AlGaCuTi (space group No. 47) was studied in r2SCAN meta-GGA, where its principal EFG component V_zz at the Ti site equals 0.55 ×10²¹ V/m², its asymmetry parameter of the electric field gradient at Ti equals 0.03, its magnitude of e²qQ/h at the Ti site equals 3.29 MHz, its frequency of the uppermost Ti NQR line equals 0.704 MHz, its principal EFG component V_zz at the Cu site equals 3.25 ×10²¹ V/m² and its asymmetry parameter of the electric field gradient at Cu equals 0.31.